compound; symmetry; system; functional; remark; result
pyridine adsorbed on α-cristobalite SiO2(101) with 4.9 Si-H per nm²; -; intact molecule, surface coverage 0.61 nm^-2; r²SCAN+rVV10; -; "Q_Bader(adsorbate), net 0.01 e; change in vacuum level on adsorption -0.28 eV"
(0001)-oriented wurtzite Al₀.₆₇Sc₀.₃₃N between shorted (111)-oriented platinum electrodes; -; 8 cation planes thick, ordered alloy with zigzag chains of the rarer cation, fcc Pt strained to fit the film, abrupt single-domain model, with W in place of the metal of the electrode's first plane at its top interface, polarized away from the top interface, at the interface that the polarization points away from; r²SCAN+rVV10; not checked against measurements; "areal number density of film Sc to electrode W contacts 14.5 per nm²; closest Sc(film)···W(electrode) contact 2.71 Å; interatomic distance averaged over Sc(film)···W(electrode) contacts 3.20 Å"
Nb(110) surface carrying 6.5 adsorbed iodine atoms per nm², with no termination before adsorption; -; removal of one surface atom as Nb(g), 0.92 nm² slab cell; rev-vdW-DF2//r²SCAN+rVV10; "not checked against measurements; an upper bound"; energy of removal at the most favourable site found, using surface ligands where any are needed 8.45 eV
Hf at the Σ3 (111)[1-10] symmetric tilt grain boundary in bcc Mo; -; substituting for Mo 1.9 Å from the boundary plane, one solute atom per 0.69 nm²; r²SCAN; this method missed its lab check; segregation energy ΔE_seg from a bulk Mo substitutional site (negative if bound) -0.39 eV
α-Ga2O3 (R-3c) with H on 1.04% of the O sites (6.5×10²⁰ cm⁻³); -; periodic array of neutral dopants, at the undoped r2SCAN lattice, no spin-orbit coupling; r²SCAN; not checked against measurements; "ΔE_VBM (doped minus undoped, host cores aligned) -0.018 eV; band-unfolding weight of the VBM state 96 %; H character at the top of the valence band 0.0 %; conduction-band shift ΔEc relative to the undoped crystal, aligned at the host cores 0.071 eV; unfolded spectral weight of the conduction band minimum 97 %; H-projected weight of the conduction-band edge 0.7 %"
AlN; -; substitutional S on the N site complexed with a missing Al atom, N↑ − N↓ equivalent to 2 μB at q = 0 and 1 μB at q = -1, higher-lying local minimum at q = -1; HSE06; "the carrier changes its orbital on the way; such barriers missed their lab check, and real ones can be far lower"; Marcus barrier for hole capture in charge state -1 0.55 eV
Cu; Fm3̄m; zinc as a solute on the (111) face, unreconstructed stepped (332) slab, type-B close-packed step edge with a triangular microfacet, terraces 11.7 Å across, 7.6 Å of step per Zn atom; RPBE on rescaled PBEsol geometries; "the same calculation in r2SCAN+rVV10 missed its lab check; sensitive to the k-mesh; the binding is too near zero to tell its sign"; "step binding energy (most stable step site vs. most stable terrace site, positive if the step is favored) 0.05 eV; shift in step-edge energy per unit length for terrace-to-step transfer of zinc -6 meV/Å; log₁₀(θ_step/θ_terrace) for the most favorable step and terrace sites in the dilute Boltzmann limit at 25 °C 0.9; log₁₀(θ_step/θ_terrace) for the most favorable step and terrace sites in the dilute Boltzmann limit at 200 °C 0.5; log₁₀(θ_step/θ_terrace) for the most favorable step and terrace sites in the dilute Boltzmann limit at 400 °C 0.4"
reaction Si2H6* → 2 SiH3* on Co/Si-terminated CoSi(100) precovered with 13.7 Si per nm²; -; slab cell with a surface area of 1.17 nm²; harmonic transition-state theory on optB88-vdW//rev-vdW-DF2; the same calculation in rev-vdW-DF2 missed its lab check on clean surfaces' barriers; "decadic logarithm of the forward rate coefficient in s⁻¹ at 200 °C 0.7; decadic logarithm of the forward rate coefficient in s⁻¹ at 300 °C 2.6; decadic logarithm of the forward rate coefficient in s⁻¹ at 400 °C 3.9; log10 of the reverse rate constant in s⁻¹ at 300 °C, per site at unit coverages -8.4; log10 of the reaction probability per gas-surface collision at 300 °C -8.6"